Computed values

compound, case, theory, remark, "net GPC (Co, 200 °C) [atoms/nm²]", "net GPC (Si, 200 °C) [atoms/nm²]"
"thermal ALD, film: CoSi2, starting surface: CoSi2(111), Si-terminated, pulse sequence: Co2(CO)8, SiH2I2", "doses: 10 Pa for 2 s then 100 Pa for 10 s, with 5 s purges", a mean-field microkinetic model on optB88-vdW//rev-vdW-DF2 (worse than guessing on published processes), "this model missed its lab check; growth from the precursor alone may be false; the model has no sink for the precursor's carbon, so any that stays limits growth; no growth of CoSi2; that may be false, as this functional puts deposition too far uphill", 0.0073, 0.015